With r²SCAN, we obtain for oxygen-vacancy–hydrogen complex near the interface of an amorphous La₂O₃ film on amorphous SiO₂ (at a depth of 1.6 Å in amorphous SiO₂ from interface 1) (remark: one site in one model; not checked against measurements) a H binding energy relative to interstitial H 3.5 Å into a-SiO₂, positive if bound, EF at the CBM of a-La₂O₃ of 0.32 eV.